{"formula": "solid Re(C7H11)(CO)3 (C7H11 has SMILES C=C(C)[CH-]C(=C)C)", "case": "molecular crystal, SG P21/m, 2 f.u./primitive cell, hypothetical packing modeled on the Mn analog", "xc": "r2SCAN+rVV10//rev-vdW-DF2", "remark": "the same calculation in rev-vdW-DF2 missed its lab check on differences between like compounds; melting and decomposition are ignored", "log10 of the vapor pressure in Pa (25 °C)": -1.6, "log10 of the vapor pressure in Pa (75 °C)": 0.9, "log10 of the vapor pressure in Pa (125 °C)": 2.7, "sublimation temperature at a vapor pressure of 1 Torr [K]": 381}
{"formula": "solid Li2(diglyme)(hfac)2(H2O)", "case": "molecular solid, space group P-1, 2 f.u. per primitive cell, ordered approximation to the disordered crystal", "xc": "PBE0-D4//rev-vdW-DF2", "remark": "the same calculation in rev-vdW-DF2 missed its lab check on differences between like compounds; melting and decomposition are ignored; this method overstates metal-organics' vapor pressures, on average over tenfold; a very soft mode may overstate the entropy and pressure", "log10 of the vapor pressure in Pa (25 °C)": -4.1, "log10 of the vapor pressure in Pa (150 °C)": 3.3, "log10 of the vapor pressure in Pa (200 °C)": 5.1, "log10 of the vapor pressure in Pa (250 °C)": 6.6, "sublimation temperature at a vapor pressure of 1 Torr [K]": 397}
{"formula": "solid Fe(C9H10BN6)2 (C9H10BN6 has SMILES c1cnn([BH-](n2cccn2)n2cccn2)c1)", "case": "4 formula units per primitive cell of the P42/ncm molecular crystal", "xc": "r2SCAN-D4//rev-vdW-DF2", "remark": "the same calculation in rev-vdW-DF2 missed its lab check on differences between like compounds; melting and decomposition are ignored; this method overstates metal-organics' vapor pressures, on average over tenfold", "log10 of the vapor pressure in Pa (25 °C)": -7.1, "log10 of the vapor pressure in Pa (175 °C)": 0.7, "log10 of the vapor pressure in Pa (225 °C)": 2.2, "log10 of the vapor pressure in Pa (275 °C)": 3.5, "sublimation temperature at a vapor pressure of 1 Torr [K]": 494}
{"formula": "solid Ti(C18H15As)2Cl4 (C18H15As has SMILES c1ccc([As](c2ccccc2)c2ccccc2)cc1)", "case": "molecular crystal, space group P-1, 1 formula unit per primitive cell, an ordered model of a disordered crystal", "xc": "rev-vdW-DF2", "remark": "this method missed its lab check on differences between like compounds; melting and decomposition are ignored; this method overstates metal-organics' vapor pressures, on average over tenfold; a very soft mode may overstate the entropy and pressure; this functional's sublimation energies depend on the pseudopotentials", "log10 of the vapor pressure in Pa (25 °C)": -19.8, "log10 of the vapor pressure in Pa (300 °C)": 0.8, "log10 of the vapor pressure in Pa (350 °C)": 2.5, "log10 of the vapor pressure in Pa (400 °C)": 4.0, "sublimation temperature at a vapor pressure of 1 Torr [K]": 611}
{"formula": "solid Hf(C11H19O2)4 (C11H19O2 has SMILES CC(C)C(=O)C=C([O-])CC(C)(C)C)", "case": "2 formula units per primitive cell of the C2/c molecular crystal", "xc": "rev-vdW-DF2", "remark": "this method missed its lab check on differences between like compounds; melting and decomposition are ignored; this method overstates metal-organics' vapor pressures, on average over tenfold; a very soft mode may overstate the entropy and pressure; this functional's sublimation energies depend on the pseudopotentials", "log10 of the vapor pressure in Pa (25 °C)": -13.3, "log10 of the vapor pressure in Pa (200 °C)": -0.3, "log10 of the vapor pressure in Pa (250 °C)": 1.7}
{"formula": "solid Hf(C6H10NO)2(NEt2)2 (C6H10NO has SMILES CN=C(C)C=C(C)[O-])", "case": "molecular crystal, SG C2/c, 2 f.u./primitive cell, hypothetical packing modeled on the Zr analog", "xc": "r2SCAN-D4//rev-vdW-DF2", "remark": "the same calculation in rev-vdW-DF2 missed its lab check on differences between like compounds; melting and decomposition are ignored; this method overstates metal-organics' vapor pressures, on average over tenfold", "log10 of the vapor pressure in Pa (25 °C)": -2.0, "log10 of the vapor pressure in Pa (100 °C)": 2.1, "log10 of the vapor pressure in Pa (150 °C)": 4.1, "log10 of the vapor pressure in Pa (200 °C)": 5.6, "sublimation temperature at a vapor pressure of 1 Torr [K]": 373}
{"formula": "solid Y(hfac)3(C4H6N2)2 (C4H6N2 has SMILES Cn1ccnc1)", "case": "ordered model of a disordered molecular solid, space group C2/c, 2 formula units in the primitive cell, assumed isostructural with the dysprosium analog", "xc": "rev-vdW-DF2", "remark": "this method missed its lab check on differences between like compounds; melting and decomposition are ignored; this method overstates metal-organics' vapor pressures, on average over tenfold; a very soft mode may overstate the entropy and pressure; this functional's sublimation energies depend on the pseudopotentials", "log10 of the vapor pressure in Pa (25 °C)": -4.6, "log10 of the vapor pressure in Pa (75 °C)": -0.6, "log10 of the vapor pressure in Pa (125 °C)": 2.3, "log10 of the vapor pressure in Pa (175 °C)": 4.6, "sublimation temperature at a vapor pressure of 1 Torr [K]": 394}
{"formula": "solid Cr(C8H10O2)(CO)3 (C8H10O2 has SMILES COc1cccc(OC)c1)", "case": "Pnma molecular crystal, 8 f.u. per primitive cell", "xc": "r2SCAN-D4//rev-vdW-DF2", "remark": "the same calculation in rev-vdW-DF2 missed its lab check on differences between like compounds; melting and decomposition are ignored; this method overstates metal-organics' vapor pressures, on average over tenfold; the volume may be wrong, to judge by measurements", "log10 of the vapor pressure in Pa (25 °C)": -3.1, "log10 of the vapor pressure in Pa (100 °C)": 0.9, "log10 of the vapor pressure in Pa (150 °C)": 2.7, "log10 of the vapor pressure in Pa (200 °C)": 4.2, "sublimation temperature at a vapor pressure of 1 Torr [K]": 405}
{"formula": "solid Ga(CH2SiMe3)3 (CH2SiMe3 has SMILES C[Si](C)(C)[CH2-])", "case": "molecular crystal, SG P-1, 2 f.u./primitive cell, hypothetical packing modeled on the In analog", "xc": "PBE0-D4//rev-vdW-DF2", "remark": "the same calculation in rev-vdW-DF2 missed its lab check on differences between like compounds; melting and decomposition are ignored; this method overstates metal-organics' vapor pressures, on average over tenfold", "log10 of the vapor pressure in Pa (0 °C)": 1.7, "log10 of the vapor pressure in Pa (25 °C)": 3.2, "log10 of the vapor pressure in Pa (50 °C)": 4.5, "log10 of the vapor pressure in Pa (100 °C)": 6.5, "sublimation temperature at a vapor pressure of 1 Torr [K]": 280}
{"formula": "solid C9H18N3O6Sb (SMILES CN(C)C(=O)[O][Sb]([O]C(=O)N(C)C)[O]C(=O)N(C)C)", "case": "4 formula units per primitive cell of the P21/c molecular crystal", "xc": "r2SCAN-D4//rev-vdW-DF2", "remark": "the same calculation in rev-vdW-DF2 missed its lab check on differences between like compounds; melting and decomposition are ignored", "log10 of the vapor pressure in Pa (25 °C)": -5.1, "log10 of the vapor pressure in Pa (125 °C)": 0.8, "log10 of the vapor pressure in Pa (175 °C)": 2.8, "log10 of the vapor pressure in Pa (225 °C)": 4.3, "sublimation temperature at a vapor pressure of 1 Torr [K]": 430}
{"formula": "solid Ga2(C4H7O3)2(Me)4 (C4H7O3 has SMILES COC(=O)C(C)[O-])", "case": "molecular crystal, space group P21, 2 formula units per primitive cell", "xc": "r2SCAN-D4//rev-vdW-DF2", "remark": "the same calculation in rev-vdW-DF2 missed its lab check on differences between like compounds; melting and decomposition are ignored; this method overstates metal-organics' vapor pressures, on average over tenfold", "log10 of the vapor pressure in Pa (25 °C)": -0.7, "log10 of the vapor pressure in Pa (50 °C)": 0.8, "log10 of the vapor pressure in Pa (100 °C)": 3.1, "log10 of the vapor pressure in Pa (150 °C)": 4.9, "sublimation temperature at a vapor pressure of 1 Torr [K]": 350}
{"formula": "solid Fe(C8H13SeSi)(C5H5) (C8H13SeSi has SMILES C[Si](C)(C)[Se]c1ccc[cH-]1)", "case": "Pnma molecular crystal, 4 f.u. per primitive cell", "xc": "rev-vdW-DF2", "remark": "this method missed its lab check on differences between like compounds; melting and decomposition are ignored; this method overstates metal-organics' vapor pressures, on average over tenfold; this functional's sublimation energies depend on the pseudopotentials", "log10 of the vapor pressure in Pa (25 °C)": -1.7, "log10 of the vapor pressure in Pa (50 °C)": -0.2, "log10 of the vapor pressure in Pa (100 °C)": 2.1, "log10 of the vapor pressure in Pa (150 °C)": 3.9, "sublimation temperature at a vapor pressure of 1 Torr [K]": 373}
{"formula": "solid Mg2(thd)2(dmamp)2", "case": "molecular crystal, space group P-1, 1 formula unit per primitive cell", "xc": "PBE0-D4//rev-vdW-DF2", "remark": "the same calculation in rev-vdW-DF2 missed its lab check on differences between like compounds; melting and decomposition are ignored; this method overstates metal-organics' vapor pressures, on average over tenfold; a very soft mode may overstate the entropy and pressure", "log10 of the vapor pressure in Pa (25 °C)": -2.8, "log10 of the vapor pressure in Pa (150 °C)": 4.3, "log10 of the vapor pressure in Pa (200 °C)": 6.0, "log10 of the vapor pressure in Pa (250 °C)": 7.4, "sublimation temperature at a vapor pressure of 1 Torr [K]": 375}
{"formula": "solid Pd(C12H28NP2Te2)2 (C12H28NP2Te2 has SMILES CC(C)P(=[Te])(N=P([Te-])(C(C)C)C(C)C)C(C)C)", "case": "molecular solid, space group: P-1, formula units per primitive cell: 1", "xc": "PBE0-D4//rev-vdW-DF2", "remark": "the same calculation in rev-vdW-DF2 missed its lab check on differences between like compounds; melting and decomposition are ignored; this method overstates metal-organics' vapor pressures, on average over tenfold; a very soft mode may overstate the entropy and pressure", "log10 of the vapor pressure in Pa (25 °C)": -15.2, "log10 of the vapor pressure in Pa (350 °C)": 3.1, "log10 of the vapor pressure in Pa (400 °C)": 4.3, "log10 of the vapor pressure in Pa (450 °C)": 5.3, "sublimation temperature at a vapor pressure of 1 Torr [K]": 589}
{"formula": "solid Cr(C8H12BN)(CO)3 (C8H12BN has SMILES C1=CB2CCCCN2C=C1)", "case": "4 formula units per primitive cell of the P21/c molecular crystal", "xc": "r2SCAN+rVV10//rev-vdW-DF2", "remark": "the same calculation in rev-vdW-DF2 missed its lab check on differences between like compounds; melting and decomposition are ignored", "log10 of the vapor pressure in Pa (25 °C)": -4.5, "log10 of the vapor pressure in Pa (100 °C)": -0.4, "log10 of the vapor pressure in Pa (150 °C)": 1.6, "log10 of the vapor pressure in Pa (200 °C)": 3.1, "sublimation temperature at a vapor pressure of 1 Torr [K]": 440}
{"formula": "solid Ti(C9H19O4Si2)2(OSiMe3)2 (C9H19O4Si2 has SMILES C[Si](C)(C)OC(=O)C=C([O-])O[Si](C)(C)C)", "case": "molecular crystal, SG C2/c, 2 f.u./primitive cell, hypothetical packing modeled on the Zr analog", "xc": "PBE0-D4//rev-vdW-DF2", "remark": "the same calculation in rev-vdW-DF2 missed its lab check on differences between like compounds; melting and decomposition are ignored; this method overstates metal-organics' vapor pressures, on average over tenfold", "log10 of the vapor pressure in Pa (25 °C)": -1.6, "log10 of the vapor pressure in Pa (75 °C)": 1.5, "log10 of the vapor pressure in Pa (125 °C)": 3.7, "log10 of the vapor pressure in Pa (175 °C)": 5.5, "sublimation temperature at a vapor pressure of 1 Torr [K]": 361}
{"formula": "solid Cd(diglyme)(hfac)2", "case": "4 formula units per primitive cell of the P-1 molecular crystal", "xc": "PBE0-D4//rev-vdW-DF2", "remark": "the same calculation in rev-vdW-DF2 missed its lab check on differences between like compounds; melting and decomposition are ignored; this method overstates metal-organics' vapor pressures, on average over tenfold", "log10 of the vapor pressure in Pa (25 °C)": 0.4, "log10 of the vapor pressure in Pa (75 °C)": 3.2, "log10 of the vapor pressure in Pa (125 °C)": 5.3, "log10 of the vapor pressure in Pa (175 °C)": 6.9, "sublimation temperature at a vapor pressure of 1 Torr [K]": 327}
{"formula": "solid Hf(C9H19O4Si2)2(OSiMe3)2 (C9H19O4Si2 has SMILES C[Si](C)(C)OC(=O)C=C([O-])O[Si](C)(C)C)", "case": "molecular crystal, SG C2/c, 2 f.u./primitive cell, hypothetical packing modeled on the Zr analog", "xc": "r2SCAN+rVV10//rev-vdW-DF2", "remark": "the same calculation in rev-vdW-DF2 missed its lab check on differences between like compounds; melting and decomposition are ignored", "log10 of the vapor pressure in Pa (25 °C)": -6.1, "log10 of the vapor pressure in Pa (100 °C)": -0.4, "log10 of the vapor pressure in Pa (150 °C)": 2.3, "log10 of the vapor pressure in Pa (200 °C)": 4.4, "sublimation temperature at a vapor pressure of 1 Torr [K]": 419}
{"formula": "solid In2(C5H10N)2(Me)4 (C5H10N has SMILES [NH-]C1CCCC1)", "case": "molecular crystal, space group P21, hypothetical packing copied from the Al analogue", "xc": "r2SCAN+rVV10//rev-vdW-DF2", "remark": "the same calculation in rev-vdW-DF2 missed its lab check on differences between like compounds; melting and decomposition are ignored; the real compound may be bridged, and far less volatile", "log10 of the vapor pressure in Pa (25 °C)": -3.4, "log10 of the vapor pressure in Pa (50 °C)": -1.7, "log10 of the vapor pressure in Pa (100 °C)": 1.1, "log10 of the vapor pressure in Pa (150 °C)": 3.2, "sublimation temperature at a vapor pressure of 1 Torr [K]": 396}